Simulation summary

At the DFT (r2SCAN) level, the chlorine-on-oxygen substitutional defect in amorphous indium-gallium-zinc oxide (In:Ga:Zn molar ratio of 3:1:1) (remark: a learned potential made the glass; not checked against measurements; some of the neutral vacancies are shallow in r2SCAN, and may ionise in a larger cell) shows a standard deviation over sites of the Fermi level, counted upwards from the conduction band minimum, at which the ion takes two electrons and parts into a neutral O vacancy and a distant ion (charge +1) of 0.40 eV. According to HSE06 (relaxed in HSE06), the fluorine-on-oxygen substitutional defect in amorphous indium-gallium-zinc oxide (In:Ga:Zn molar ratio of 5:1:3) (remark: a learned potential made the glass; not checked against measurements; the sites that gave a value needn't be typical; some of the neutral vacancies are shallow in r2SCAN, and may ionise in a larger cell) has a standard deviation over sites of the Fermi level, counted upwards from the conduction band minimum, at which the ion takes two electrons and parts into a neutral O vacancy and a distant ion (charge +1) of 0.27 eV. At the HISS level, F on O's site in amorphous InGaZnO4 of low density (5.53 g/cm³) (remark: a learned potential made the glass; not checked against measurements; some of the neutral vacancies are shallow in r2SCAN, and may ionise in a larger cell) shows a standard deviation over sites of the Fermi level, counted upwards from the conduction band minimum, at which the ion takes two electrons and parts into a neutral O vacancy and a distant ion (charge +1) of 0.22 eV.